Within WC, trigonal CoCuSn₂ (P3̄m1) is found to have a density of electronic states g(E) within roughly 0.2 eV on either side of the Fermi level of 0.633 states/eV per atom and an average band velocity magnitude at EF of 5.639 10⁵ m/s.